Simulation summary

[r2SCAN+rVV10] α-cristobalite SiO2(101) with 4.9 single silanols per nm², band of the O-H stretch of OH bonded to Al (2 modes per cell) at the reacting site before the step Al-O-H* + HfCl4 → Al-O-HfCl3* + HCl (earlier: AlMe3 monomer binds at O-H and loses Me as CH4, then H2O replaces the grafted group's Me with OH, releasing CH4 (twice)), 1.6 nm² cell (remark: not checked against measurements): integrated IR absorption intensity per cell, polarised along the surface normal = 52 km/mol
[r2SCAN] gallium(III) arsenide, complex formed by Ga-site Sn and As-site S, q = 0, C3v (remark: the structure may be metastable in r2SCAN): mean S–Ga distance over 3 neighbors of the defect S atom in a 64-site cell with one k-point = 2.363 Å, total spin magnetic moment = 0 Bohr magnetons
[r2SCAN+rVV10] hydrogenated amorphous silicon carbonitride (SiCN:H) with 21% H (modelled as Si46N32C26H28), one Ne atom, at one cell's bottleneck, in a ring of 10 Si, 7 C and 3 N atoms, centred 1.83 Å from the nearest atom of the undisturbed glass, closest contact Ne to H 1.97 Å, at the transition state (remark: the glass is a bond-switching model): largest harmonic wavenumber of the guest species with the host immobilized = 230 1/cm, 2nd highest harmonic frequency from the guest-only partial Hessian = 120 1/cm
[HISS + one-dimensional multiphonon theory with HSE06 coupling] indium(III) phosphide, In-site Mo, spin state with total moment 2 μB for defect charge +1 and 1 μB for defect charge 0 (remark: other routes probably dominate; such values missed their lab check badly, and real capture can be far faster): electron capture cross section by direct multiphonon emission at 300 K for the defect in charge state +1 = 4.8e-24 cm²
[PBEsol on HSE06 geometries] 4H-SiC [P63mc], Au on Si's site, 4H polytype, charge +1, spin 1, on the hexagonal site of Si, about Cs symmetry, nucleus: C with 3 Si at 1.86 Å and 1 Au at 2.12 Å, 3.47 Å from the atom with the most spin (remark: the ground state is unsure): carbon-13 contact hyperfine coupling = 11.9 MHz, dipolar ¹³C hyperfine coupling constant T (A∥ = a_iso + 2T) = 13.5 MHz, ∫(ρ↑ − ρ↓) dV over the atom's Voronoi cell = 0.320 electrons
[r2SCAN] amorphous oxide with a metal composition of In:Ga:Zn = 5:1:3, O atom (bonded to 2 In and 2 Zn; 3.37 Å from the defect) at interstitial H (charge +1; as a hydroxyl; nearest metals Ga at 2.5 Å, In at 2.6 Å, In at 2.6 Å, In at 2.9 Å and In at 3.1 Å) (remark: not checked against measurements; a learned potential made the glass; without the cell's charged background, about 0.2 eV higher per unit of positive charge; with the core hole its sign may differ): initial-state O 1s binding energy relative to the average for oxygen in the defect-free film = 0.22 eV, defect-induced initial-state shift in the O 1s binding energy of the same atom = 0.05 eV
[binary-encounter-Bethe (BEB) theory on G0W0 levels//ωB97X-D3(BJ)] gaseous C2H6, name: ethane (remark: not checked against measurements): total cross section for ionization by electron impact at 200 eV = 4.84 Å², total cross section for ionization by electron impact at 500 eV = 2.81 Å², total cross section for ionization by electron impact at 1000 eV = 1.70 Å²
[HSE06 on r2SCAN geometries] amorphous oxide with a metal composition of In:Ga:Zn = 5:1:6, O atom (bonded to 3 In; to 3 In and 1 Zn without the defect; 2.77 Å from the defect) at an O vacancy holding one H (charge +1; as H on metal; the missing O was bonded to 3 In and 1 Zn; nearest metals Zn at 2.0 Å, In at 2.3 Å, In at 2.4 Å, In at 2.8 Å and In at 2.8 Å) (remark: such values missed their lab check; a learned potential made the glass): C_Q (e²qQ/h) of ¹⁷O = 4.76 MHz
[RPBE on r2SCAN geometries] dimolybdenum carbide [Pbcn], In diffusion via vacancies, substituting for Mo, with an Mo vacancy partner, cell setting a < c < b (remark: not checked against measurements): solute–vacancy binding energy (positive = attractive) = 0.67 eV
[r2SCAN+rVV10] freestanding (010)-oriented HfO2 thin film 6 cation layers thick, cut from the ferroelectric orthorhombic Pca2_1 phase, polar axis c, 2×1 cell, bare, 2 Al for Hf and 1 O vacancy per 53 Å² cell, dopants in the middle layers (remark: not checked against measurements; the doped film is only metastable; the k-mesh can miss a band edge): ionisation energy at the face with the higher vacuum level before doping = 8.16 eV, ionization potential, face with the lower vacuum level before doping = 7.88 eV, χ, face with the higher vacuum level pre-doping = 4.25 eV, electron affinity at the face with the lower pre-doping vacuum level = 3.97 eV, calculated VBM–CBM gap (counting any surface states) = 3.9 eV
[PBEsol ΔSCF on r2SCAN+rVV10 geometries] pristine (0001) facet of β-phase Si3N4, N atom (bonded to 2 C and Zr) of intact adsorbed Zr(NEtMe)4, adsorbed at an areal density of 0.67/nm² (remark: not checked against measurements; the surface is metastable, as it has a lower form; partly dissociated, with a bond stretched by over 18%): N 1s binding energy minus that of N bonded to 2 C and Zr in gas-phase Zr(NEtMe)4 = 0.67 eV
[optB88-vdW//rev-vdW-DF2] CH3OH* → CH2OH* + H* on Rh(211) already carrying 5.6 × 10¹⁴ Cl adatoms/cm², in-plane cell area 1.07 nm² (remark: not checked against measurements): reaction energy for separately adsorbed reactants and products = 0.29 eV
[harmonic transition-state theory on optB88-vdW//rev-vdW-DF2] reaction Al(Me-amd)(C2H5)2* → Al(Me-amd)(C2H5)* + C2H5* on Al-terminated NiAl(100), Me-amd: N,N'-dimethylacetamidinate (remark: the same calculation in rev-vdW-DF2 missed its lab check on barriers): log10(k_rev/s⁻¹) at 300 °C, per site at unit coverages = 1.4, log10 of the probability of reaction per surface impingement from the gas at 300 °C = 0.0
[r2SCAN] amorphous oxide with a metal composition of In:Ga:Zn = 4:2:3, O atom (bonded to 2 In, 1 Ga and 1 Zn; 3.98 Å from the defect) at an O vacancy (charge 0; the missing O was bonded to 2 In and 1 Zn; nearest metals In at 1.8 Å, Zn at 2.0 Å, In at 2.1 Å, In at 3.5 Å and Ga at 3.5 Å) (remark: such values missed their lab check; a learned potential made the glass; the sign means little, as η is near 1): C_Q (e²qQ/h) of ¹⁷O = -1.84 MHz, ηQ = 0.95
[r2SCAN] a-Ga2O3, Ga atom (neighbours O at 1.84, 1.84 and 1.86 Å; H at 1.56 Å; nearest metal Ga at 3.04 Å; 1.56 Å from the defect) at an O vacancy holding one H (charge 0; as H on metal; the missing O was bonded to 4 Ga; nearest metals Ga at 1.7 Å, Ga at 2.2 Å, Ga at 2.2 Å, Ga at 2.3 Å and Ga at 3.4 Å) (remark: not checked against measurements; a learned potential made the glass; this method's Ga and In couplings were 30 to 70% too small in two measured radicals; the isotropic part lacks core polarization; this form is never the stable one in HSE06): isotropic hyperfine coupling a_iso of gallium-69 = 166 MHz, ⁶⁹Ga hyperfine tensor eigenvalue closest to zero = 158 MHz, principal value of A(⁶⁹Ga) with the second-largest magnitude = 158 MHz, largest-magnitude principal value of the ⁶⁹Ga hyperfine tensor = 183 MHz
[rev-vdW-DF2] Ir(111), with a quarter layer of O in fcc hollows (2×2), band of the bend of CH bonded to two C and Ir (mixed with the C-C stretch of CH bonded to two C and Ir; the 5th highest in wavenumber of 6 such; 4 modes per cell) at the reacting site after the step RuCp2 → Ru(C5H5)* + C5H5*, 1.0 nm² cell (remark: not checked against measurements; the product may have lower forms): integrated IR absorption intensity per cell, polarised along the surface normal = 0.1 km/mol
[HSE06] hafnium dioxide [Pca2_1], Hf-site Mg, charge -1, spin 1/2, about C1 symmetry, nucleus: O with 3 Hf at 2.05 to 2.14 Å, 2.83 Å from the atom with the most spin (remark: this charge is never the stable one; the electron may be partly the host's own): ¹⁷O HFC principal value Aii (lowest in magnitude) = -0.27 MHz, principal component of A(¹⁷O) with the second-largest magnitude = -0.38 MHz, oxygen-17 hyperfine interaction tensor eigenvalue farthest from zero = -9.73 MHz, core-polarization contribution to the ¹⁷O isotropic hyperfine coupling constant = 2.35 MHz
[LC-ωPBE-D3(BJ)/SMD//B3LYP-D4 with no outer waters] aqueous conversion of [WCl2(OH)3(H2O)]⁻ (octahedral, triplet) to [WCl2(OH)3]⁻ (trigonal bipyramidal, triplet), H₂O(l) used to balance the equation (remark: not checked against measurements): standard Gibbs free energy change at 25 °C = -1.9 kJ/mol
[rev-vdW-DF2] Zr substituting for one Si atom at a depth of 1.4 Å in Si-terminated RhSi(011) (MnP structure), lattice parameters b < a < c (remark: a whole plane shifted sideways, so it may depend on the slab's size): height of the zirconium atom over the uppermost atoms of the pristine surface = -1.52 Å, off-site displacement of Zr = 0.63 Å, distance between Zr and the closest Rh atom = 2.54 Å, distance between Zr and the closest Si atom = 2.81 Å, Bader charge on Zr = 1.54 e, maximal displacement magnitude among host atoms = 0.65 Å
[r2SCAN with a full core hole] amorphous oxide of In and Zn in the atomic ratio 5:1, O atom (neighbours Zn at 1.97 Å (which has 4 O), In at 2.12 Å (6 O), In at 2.21 Å (6 O), In at 2.29 Å (3 O); 3.16 Å from the defect) at an O vacancy (charge 0; the missing O was bonded to 3 In; nearest metals In at 1.6 Å, In at 1.9 Å, In at 2.1 Å, In at 3.6 Å and In at 3.6 Å), broadened by 1 eV, energy scale aligned to the experimental peak of ZnO (remark: not checked against measurements; a learned potential made the glass): oxygen K-shell absorption cross-section σ at the spectrum's only peak = 1.21 Mb
[RPBE//r2SCAN+rVV10] fluorinated monoclinic HfO2(-111), with 18.3 F per nm², reaction Hf(NMe2)2* + 2 F* → Hf vacancy + HfF2(NMe2)2(g) at a top Hf atom (originally bonded to 6 F; already out on the surface, 6.3 Å from its lattice site), in a rebuilt form of the surface, 1.31 nm² cell (remark: not checked against measurements; includes a rearrangement of the surface; the surface has many rebuilt forms, and lower ones may exist; the surface is metastable, as it has a lower form): energy required for desorption of the etch product = 0.11 eV
[RPBE ΔSCF on r2SCAN+rVV10 geometries] bare TiN(100), surface Ti atom (bonded to 5 N, and to S of the adsorbate; level with the adsorbate-free surface's top heavy atom; one of 2 alike) beside reacted SF4 (split into FS (on Ti) and 3 × F (on Ti)), coverage 0.86 per nm² (remark: its lab check passed, but had no case like this; other products may be lower): Ti 2p3/2 chemical shift referenced to the substrate's own Ti 2p3/2 line = 0.20 eV
[LDA] monoclinic (P21/c) Hf0.75Zr0.25O2 with Gd on 12.5% of the cation sites and compensating vacancies on 3.12% of the O sites, stress-free, one quasi-random Hf21Zr7Gd4O62 cell (remark: not checked against measurements): pseudocubic short-axis length = 5.113 Å, intermediate pseudocubic lattice constant = 5.173 Å, pseudocubic long-axis length = 5.258 Å
[HSE06 on r2SCAN geometries] amorphous In-Ga-Zn oxide (In:Ga:Zn = 3:2:1), In atom (bonded to 6 O; 3.63 Å from the defect) at an O vacancy (charge 0; the missing O was bonded to 2 In and 1 Ga; nearest metals In at 1.5 Å, In at 1.8 Å, Ga at 2.2 Å, In at 3.6 Å and Ga at 3.7 Å) (remark: such values missed their lab check, which had only other elements; a learned potential made the glass; the structure isn't a minimum in HSE06): C_Q (e²qQ/h) of ¹¹⁵In = -206 MHz